DFT results

Si–Ge bond oxidation reaction between SiH<sub>3</sub>-GeH<sub>3</sub> (cluster representation of SiGe) and the aqueous H<sub>2</sub>O<sub>2</sub>/HCl system, one-step oxidation by 1 molar preassociated etchant with 3 added explicit waters by LC-ωPBE-D3(BJ)/SMD//B3LYP-D4 (remark: this method missed its lab check; the change with temperature is unreliable; ωB97M-V's barriers for Ge and SiGe are far above those from measured etch rates) => log10 of the Eyring rate per bond in s⁻¹ (80 °C, 1 mol/L of preassociated etchant) -10.4
In-Ga-Zn oxide (amorphous, 2:1:2 metal atomic ratio), Ga atom (bonded to 4 O; 3.65 Å from the defect) at interstitial H (charge +1; as a hydroxyl; nearest metals In at 2.6 Å, Zn at 2.7 Å, In at 2.7 Å, Ga at 2.7 Å and In at 3.0 Å) by r2SCAN (remark: such values missed their lab check; a learned potential made the glass) => quadrupole coupling C_Q of ⁷¹Ga 18.1 MHz, field-gradient asymmetry η 0.34
4H-CSi, Tc dopant on a Si site (Tc<sub>Si</sub>), 4H polytype, charge +1, spin 1, on the quasi-cubic site of Si, about C3v symmetry, nucleus: Tc with 4 C at 1.97 to 1.99 Å, part of the defect and with the most spin by DD-PBE0 on HSE06 geometries => net spin on the atom (in its Voronoi cell) 1.505 electrons
atomic N adlayer on Al/Ru-terminated RuAl(110), in-plane cell area 1.01 nm² by rev-vdW-DF2 (remark: the surface itself rearranges; at best metastable in rev-vdW-DF2; may be far too high, as forms that rebuild the surface were set aside) => work function (13.8 per nm²) 4.62 eV, mean Bader charge per adsorbate (13.8 per nm²) -1.58 e
hydroxylated α-Al2O3(0001), with 15.3 bridging OH per nm², then modified (OH replaced by Cl: 0.7 per nm²), recoil ejection of Cl from the surface, 1.37 nm² slab at 0 K, outermost Cl with 1 bond to substrate Al, launched at 6.358 eV along the outward normal, single run by r2SCAN molecular dynamics => magnetic moment within the Cl's atomic spheres (at 8.8 fs) 0.00 μB, magnetic moment within the Cl's atomic spheres (at 17.8 fs) 0.00 μB, magnetic moment within the Cl's atomic spheres (at 26.8 fs) 0.00 μB, magnetic moment within the Cl's atomic spheres (at 37.3 fs) 0.00 μB, magnetic moment within the Cl's atomic spheres (at 46.3 fs) 0.00 μB, magnetic moment within the Cl's atomic spheres (at 56.8 fs) 0.00 μB
t-HfO<sub>2</sub> (101) slab in vacuum (P42/nmc, 8 cation layers), indexed with a = 3.6 Å, b = 3.6 Å, c = 5.2 Å, 4 × (O → 2 F) per 45 Å² surface cell on each side by r2SCAN+rVV10 (remark: not checked against measurements; it may have no barrier to the lower form; only metastable; the k-mesh can miss a band edge) => ionisation energy (face with the higher vacuum level) 9.72 eV, ionisation energy (face with the lower vacuum level) 9.68 eV, electron affinity (face with the higher vacuum level) 4.77 eV, electron affinity (face with the lower vacuum level) 4.73 eV
In-Ga-Zn oxide (amorphous, 1:1:2 metal atomic ratio), O atom (bonded to 1 In and 2 Ga; 3.39 Å from the defect) at an O vacancy (charge +2; the missing O was bonded to 2 Ga and 1 Zn; nearest metals Zn at 2.6 Å, Ga at 2.9 Å, Ga at 3.0 Å, Zn at 3.1 Å and Zn at 3.2 Å) by r2SCAN (remark: such values missed their lab check; a learned potential made the glass; includes a lasting rearrangement of the glass) => quadrupole coupling C_Q of ¹⁷O 6.74 MHz, field-gradient asymmetry η 0.21
the reaction CH3CH2OH* → CH3CH2O* + H* on Mo(110) precovered with 1.7 C6H6 per nm², 1.75 nm² cell by optB88-vdW//rev-vdW-DF2 (remark: not checked against measurements) => reaction energy (each species adsorbed separately) -1.68 eV